{"formula": "amorphous In-Ga mixed oxide with a molar In-to-Ga ratio of 3:1", "case": "O atom (bonded to 2 In and 1 Ga; 2.89 Å from the defect) (the lower in shift of 2 such) at an O vacancy holding one H (charge -1; as H on metal; the missing O was bonded to 1 In and 2 Ga; nearest metals Ga at 1.8 Å, In at 2.0 Å, Ga at 2.7 Å, Ga at 3.0 Å and Ga at 3.5 Å)", "xc": "DFT (r2SCAN)", "remark": "not checked against measurements; a learned potential made the glass; it may ionize in a larger cell; metals trap two of the electrons, and in HSE06 such forms are almost never as stable as charge +1; without the cell's charged background, about 0.2 eV higher per unit of positive charge; with the core hole its sign may differ", "initial-state O 1s binding-energy shift (relative to its element's mean in the defect-free film) [eV]": -0.69, "initial-state O 1s binding-energy shift (relative to the same atom without the defect) [eV]": -0.10}
{"formula": "InGaZnO₄ (amorphous, quench rate = 3 K/ps)", "case": "O atom (bonded to 1 In, 1 Ga and 2 Zn; 2.56 Å from the defect) at an O vacancy holding one H (charge -1; as H on metal; the missing O was bonded to 1 In, 1 Ga and 1 Zn; nearest metals In at 1.7 Å, Ga at 1.8 Å, Zn at 2.1 Å, Zn at 2.8 Å and Ga at 3.1 Å)", "xc": "DFT (r2SCAN)", "remark": "not checked against measurements; a learned potential made the glass; metals trap two of the electrons, and in HSE06 such forms are almost never as stable as charge +1; without the cell's charged background, about 0.2 eV higher per unit of positive charge; with the core hole its sign may differ", "initial-state O 1s binding-energy shift (relative to its element's mean in the defect-free film) [eV]": 0.19, "initial-state O 1s binding-energy shift (relative to the same atom without the defect) [eV]": -0.10}
{"formula": "amorphous Ga-Zn mixed oxide with a molar Ga-to-Zn ratio of 1:2", "case": "O atom (bonded to 3 Zn; 2.87 Å from the defect) at interstitial H (charge +1; as a hydroxyl; nearest metals Ga at 2.4 Å, Zn at 2.4 Å, Zn at 2.4 Å, Zn at 2.7 Å and Zn at 2.9 Å)", "xc": "DFT (r2SCAN)", "remark": "not checked against measurements; a learned potential made the glass; includes a lasting rearrangement of the glass; without the cell's charged background, about 0.2 eV higher per unit of positive charge; with the core hole its sign may differ", "initial-state O 1s binding-energy shift (relative to its element's mean in the defect-free film) [eV]": -0.67, "initial-state O 1s binding-energy shift (relative to the same atom without the defect) [eV]": -0.14}
{"formula": "amorphous InGaZnO_x (In/Ga/Zn molar ratio 10/1/1)", "case": "O atom (bonded to 3 In and 1 Ga; 3.41 Å from the defect) at interstitial H (charge +1; as a hydroxyl; nearest metals In at 2.6 Å, In at 2.6 Å, Ga at 2.7 Å, In at 3.1 Å and Zn at 3.2 Å)", "xc": "DFT (r2SCAN)", "remark": "not checked against measurements; a learned potential made the glass; without the cell's charged background, about 0.2 eV higher per unit of positive charge; with the core hole its sign may differ", "initial-state O 1s binding-energy shift (relative to its element's mean in the defect-free film) [eV]": 0.77, "initial-state O 1s binding-energy shift (relative to the same atom without the defect) [eV]": 0.55}
{"formula": "amorphous InGaZnO_x (In/Ga/Zn molar ratio 4/1/1)", "case": "O atom (bonded to 2 In and 1 Ga; 3.12 Å from the defect) at interstitial H (charge -1; as a hydroxyl; nearest metals Zn at 2.3 Å, Ga at 2.5 Å, In at 2.5 Å, Zn at 2.7 Å and Ga at 2.8 Å)", "xc": "DFT (r2SCAN)", "remark": "not checked against measurements; a learned potential made the glass; it may ionize in a larger cell; metals trap two of the electrons, and in HSE06 such forms are almost never as stable as charge +1; without the cell's charged background, about 0.2 eV higher per unit of positive charge; with the core hole its sign may differ", "initial-state O 1s binding-energy shift (relative to its element's mean in the defect-free film) [eV]": 0.19, "initial-state O 1s binding-energy shift (relative to the same atom without the defect) [eV]": 0.01}
{"formula": "amorphous InGaZnO_x (In/Ga/Zn molar ratio 2/1/1)", "case": "O atom (bonded to 2 In and 1 Zn; 3.06 Å from the defect) at an O vacancy holding one H (charge -1; as H on metal; the missing O was bonded to 3 In and 1 Zn; nearest metals Ga at 1.6 Å, In at 1.7 Å, In at 2.4 Å, Zn at 3.0 Å and In at 3.6 Å)", "xc": "DFT (r2SCAN)", "remark": "not checked against measurements; a learned potential made the glass; metals trap two of the electrons, and in HSE06 such forms are almost never as stable as charge +1; without the cell's charged background, about 0.2 eV higher per unit of positive charge; with the core hole its sign may differ", "initial-state O 1s binding-energy shift (relative to its element's mean in the defect-free film) [eV]": -0.91, "initial-state O 1s binding-energy shift (relative to the same atom without the defect) [eV]": -0.57}
{"formula": "amorphous In-Ga-Zn oxide (In:Ga:Zn = 1:1:4)", "case": "O atom (neighbours Ga at 1.84 Å (which has 4 O), Zn at 1.99 Å (4 O), Zn at 2.02 Å (4 O)), defect-free, quenched sample 1", "xc": "DFT (r2SCAN)", "remark": "not checked against measurements; a learned potential made the glass", "initial-state O 1s binding-energy shift (relative to its element's mean in the defect-free film) [eV]": -0.30}
{"formula": "amorphous In-Ga-Zn oxide (In:Ga:Zn = 2:1:2)", "case": "O atom (bonded to 2 In and 1 Zn; 3.95 Å from the defect) at an O vacancy (charge +2; the missing O was bonded to 2 In and 1 Zn; nearest metals In at 2.3 Å, In at 2.4 Å, Zn at 2.8 Å, In at 2.8 Å and In at 3.1 Å)", "xc": "DFT (r2SCAN)", "remark": "not checked against measurements; a learned potential made the glass; without the cell's charged background, about 0.2 eV higher per unit of positive charge; with the core hole its sign may differ", "initial-state O 1s binding-energy shift (relative to its element's mean in the defect-free film) [eV]": -0.27, "initial-state O 1s binding-energy shift (relative to the same atom without the defect) [eV]": 0.18}
{"formula": "amorphous In-Zn mixed oxide with a molar In-to-Zn ratio of 1:3", "case": "O atom (bonded to 1 In and 3 Zn; 3.15 Å from the defect) at an O vacancy holding one H (charge +1; as H on metal; the missing O was bonded to 2 In and 2 Zn; nearest metals In at 2.1 Å, Zn at 2.2 Å, In at 2.5 Å, Zn at 2.7 Å and Zn at 2.7 Å)", "xc": "DFT (r2SCAN)", "remark": "not checked against measurements; a learned potential made the glass; without the cell's charged background, about 0.2 eV higher per unit of positive charge; with the core hole its sign may differ", "initial-state O 1s binding-energy shift (relative to its element's mean in the defect-free film) [eV]": -0.01, "initial-state O 1s binding-energy shift (relative to the same atom without the defect) [eV]": 0.18}
{"formula": "amorphous In-Ga-Zn oxide (In:Ga:Zn = 3:1:2)", "case": "O atom (bonded to 2 In and 1 Ga; to 3 In and 1 Ga without the defect; 3.64 Å from the defect) at an O vacancy (charge 0; the missing O was bonded to 3 In; nearest metals In at 1.3 Å, In at 1.9 Å, In at 2.6 Å, In at 3.6 Å and Zn at 3.8 Å)", "xc": "DFT (r2SCAN)", "remark": "not checked against measurements; a learned potential made the glass; with the core hole its sign may differ", "initial-state O 1s binding-energy shift (relative to its element's mean in the defect-free film) [eV]": -0.10, "initial-state O 1s binding-energy shift (relative to the same atom without the defect) [eV]": 0.10}
{"formula": "Ga₂O₃ in the amorphous phase", "case": "O atom (bonded to 4 Ga; 2.92 Å from the defect) at an O vacancy holding two H (charge +2; as one H on metal and a hydroxyl; the missing O was bonded to 3 Ga; nearest metals Ga at 1.8 Å, Ga at 1.9 Å, Ga at 2.4 Å, Ga at 3.1 Å and Ga at 3.5 Å)", "xc": "DFT (r2SCAN)", "remark": "not checked against measurements; a learned potential made the glass; without the cell's charged background, about 0.2 eV higher per unit of positive charge; with the core hole its sign may differ", "initial-state O 1s binding-energy shift (relative to its element's mean in the defect-free film) [eV]": 0.98, "initial-state O 1s binding-energy shift (relative to the same atom without the defect) [eV]": 0.37}
{"formula": "amorphous InGaZnO_x (In/Ga/Zn molar ratio 1/3/2)", "case": "O atom (bonded to 2 Ga and 1 Zn; 3.95 Å from the defect) at interstitial H (charge +1; as a hydroxyl; nearest metals Ga at 2.5 Å, Zn at 2.7 Å, In at 2.8 Å, Ga at 3.4 Å and Ga at 3.4 Å)", "xc": "DFT (r2SCAN)", "remark": "not checked against measurements; a learned potential made the glass; without the cell's charged background, about 0.2 eV higher per unit of positive charge; with the core hole its sign may differ", "initial-state O 1s binding-energy shift (relative to its element's mean in the defect-free film) [eV]": 0.23, "initial-state O 1s binding-energy shift (relative to the same atom without the defect) [eV]": -0.01}